Simulation summary

With DFT-PBEsol, we obtain for Hf₃ZrS₂ (space group P-3m1) a heat of formation of -1.12 eV atom⁻¹. With r²SCAN+rVV10, we obtain for Rb₃YI₆ (space group R-3) a heat of formation of -1.92 eV atom⁻¹. Calculations on Sn₂PtS₅Se (space group P3m1) with RPA@r²SCAN yield a heat of formation of -0.52 eV atom⁻¹. Calculations on ScSb₃Se₂Te₄ (space group Pm) with SevenNet-0+D3(BJ) (machine-learned potential) yield a heat of formation of -0.51 eV atom⁻¹. Calculations on Y₂Ga₃Al₃ (space group Pmmm) with MACE-MPA-0 (machine-learned potential) yield a heat of formation of -0.48 eV atom⁻¹. With r²SCAN+rVV10, we obtain for HgZn4SSe4 (space group R3m) a heat of formation of -0.71 eV atom⁻¹. Calculations on SrCu₂Te₂ (space group P-3m1) with DFT-PBEsol yield a heat of formation of -0.63 eV atom⁻¹. Calculations on Pb₇CdTe₈ (space group Pmmm) with DFT-PBEsol yield a heat of formation of -0.35 eV atom⁻¹.